Simulation summary

germanium-I, substitutional As atom adjacent to a substitutional N atom, ground-state configuration in each charge state | HSE06 hybrid DFT | defect relaxation volume for q = 0: -19.8 Å³ | biaxial strain coefficient of the formation energy, (001) plane, tensile strain positive, charge state q = 0: 117 meV/% | strain derivative of the defect formation energy for uniaxial stress along [110] (tensile strain positive), charge state 0, minimum over defect orientations: -17 meV/% | strain derivative of the defect formation energy for uniaxial stress along [110] (tensile strain positive), charge state 0, maximum over defect orientations: 131 meV/%
a-In-Zn-O (cation ratio In:Zn = 1:1), O atom (bonded to 3 In; to 3 In and 1 Zn without the defect; 2.60 Å from the defect) at an O vacancy (charge 0; the missing O was bonded to 1 In and 2 Zn; nearest metals In at 1.2 Å, Zn at 1.8 Å, Zn at 1.8 Å, In at 3.4 Å and Zn at 3.5 Å) | LAK on r2SCAN geometries (remark: such values missed their lab check; a learned potential made the glass) | ¹⁷O QCC (C_Q): 4.30 MHz
reaction Al(iPr-amd)(CH3)2* → Al(iPr-amd)(CH3)* + CH3* on Al-terminated Ni2Al3(10-11), iPr-amd: N,N'-diisopropylacetamidinate | RPBE//rev-vdW-DF2 (remark: this method puts whole depositions too far uphill) | reaction energy for separately adsorbed reactants and products: -1.04 eV
α-cristobalite SiO2(101) with 4.9 single silanols per nm², Si atom (in C10H28GeO2SbSi2; bonded to 3 C and Sb; one of 2 alike) of the adsorbed product of the step O-Ge(OEt)3* + Sb(SiMe3)3 → O-Ge(OEt)2(Sb(SiMe3)2)* + SiMe3(OEt) (earlier: Ge(OEt)4 binds at O-H and loses OEt as EtOH), coverage 0.61 per nm² | r2SCAN+rVV10 (remark: the product may have lower forms) | min. Si-C bond distance: 1.86 Å | largest bonded Si–C distance: 1.88 Å | Si-Sb bond distance: 2.62 Å | Δz above the uppermost heavy atom of the adsorbate-free surface: 2.4 Å
hydroxylated monoclinic HfO2(-111), with 2.3 terminal OH and 2.3 bridging OH per nm², band of the Hf-O stretch of O bonded to three Hf and Si (one mode per cell) at the reacting site after the step O-H* + SiCl4 → O-SiCl3* + HCl, 1.3 nm² cell | rev-vdW-DF2 (remark: such values missed their lab check in r2SCAN+rVV10; the product may have lower forms; less sure, as it couples to atoms that were held) | wave number (harmonic): 447 cm^-1
zinc-blende GaAs (F-43m), interstitial Zn, charge +1, 1 unpaired electron, no free-carrier scattering | r2SCAN + T-matrix and Boltzmann transport (remark: this method missed its lab check on dopants that give free carriers; the defect's scattering is probably a little low; leaves out scattering by the defect's spin or reorientation) | defect concentration giving Δκ_L/κ_L,0 = −10% at 300 K: 1e+19 per cm³ | defect concentration giving Δκ_L/κ_L,0 = −50% at 300 K: 1.7e+20 per cm³
3C-silicon carbide (#216), B atom occupying a C lattice site adjacent to a B atom occupying a Si lattice site, 3C polytype, charge +1, C3v symmetry, atom: the defect's B nearest to C, with 3 C as neighbours | r2SCAN meta-GGA (remark: a nearby empty level may soften the modes too much; may depend on the cell's size and k-points) | largest principal self-force constant with all other atoms frozen: 21.3 eV/Å² | on-site force constant along the intermediate principal axis (all other atoms fixed): 20.6 eV/Å² | self-force constant along the softest principal axis with the rest of the lattice frozen: 13.6 eV/Å²
amorphous Al2O3/amorphous In3GaZn2O8 heterostructure, O atom (bonded to 2 Ga at 1.89 Å and 1 In at 2.15 Å; 4.5 Å from the defect's centre; 1.1 Å into the amorphous In3GaZn2O8 from the interface) at an O vacancy (charge +2; 1.1 Å into the amorphous In3GaZn2O8 from the interface) in a stack | PBEsol ΔSCF on HSE06 geometries (remark: atoms' shifts narrowly missed their lab check; one small model of the interface; includes a wider rearrangement of the stack; not converged with the cell's size) | O 1s binding energy shift relative to the average inside the defect-free amorphous In3GaZn2O8: 0.91 eV | O 1s core-level shift in the initial-state approximation, relative to the average for atoms inside the amorphous In3GaZn2O8 in the absence of the defect: 0.63 eV
reaction Ta(cyclo[CCHCHCHCH])(Cp)* → Ta(Cp)* + cyclo[CCHCHCHCH]* on Si-terminated TaSi2(10-12) | harmonic transition-state theory on RPBE//rev-vdW-DF2 (remark: an adsorbate's ring lies on the surface, and has nearly left its metal) | log10 k_fwd (s⁻¹) at 200 °C: 5.5 | log10 k_fwd (s⁻¹) at 300 °C: 6.9 | log10 k_fwd (s⁻¹) at 400 °C: 7.9
isolated slab with 6 metal-atom layers built from bulk ferroelectric Pca21 HfO2 in the (111) orientation, c as the polar axis, per 1×2 cell of area 90 Å²: 2 Y replacing Hf in the innermost layers, 1 O missing, negative surface decorated with 2 H⁺ and positive surface with as many OH⁻ | one-shot HSE06 on r2SCAN+rVV10 orbitals and geometries (remark: not checked against measurements; sensitive to the arrangement of H; the k-mesh can miss a band edge) | ionization energy I at the face with positive polarization charge: 6.90 eV | IE of the P⁻ face: 6.96 eV | electron affinity of the positive polar surface: 1.44 eV | depth of the conduction band minimum below the vacuum level of the negative polar face: 1.50 eV | calculated bandgap energy (counting any surface states): 5.5 eV
ordered Hf0.5Zr0.5O2 (#7), Cr atom occupying a Hf lattice site, polar orthorhombic phase, Hf and Zr in alternate (001) planes, charge -2, spin 2, about C1 symmetry, nucleus: O with 1 Hf at 2.04 Å and 2 Zr at 2.04 to 2.14 Å, 2.66 Å from the atom with the most spin | r2SCAN on HSE06 geometries | quadrupolar coupling constant χ of oxygen-17: 0.87 MHz | N↑ − N↓ in the atom's Voronoi cell: 0.027 electrons
orthorhombic Hf0.5Zr0.5O2 between TiN(111) electrodes with 5.6 more O per nm², Ti atom (bonded to 4 N at 2.08 to 2.12 Å and 2 O at 2.17 to 2.41 Å; bonded to the added N; in the electrode's outer plane that the polarization points away from) at N on O's site (1.3 Å outside the electrode's outer plane that the polarization points away from) in a stack | PBEsol ΔSCF on r2SCAN geometries (remark: atoms' shifts narrowly missed their lab check; one small model of the interface; the oxide has a head-to-head domain wall) | Ti 2p3/2 BE (vs. E_F, calibrated to one measured line): 455.49 eV | Ti 2p XPS chemical shift from the mean line of the electrode interior in the defect-free stack: -0.10 eV | initial-state part of ΔE_B(Ti 2p) w.r.t. the mean E_B of interior electrode sites with the defect absent: 0.05 eV | core-hole relaxation part of the Ti 2p chemical shift with respect to the average line inside the electrode in the pristine structure: -0.15 eV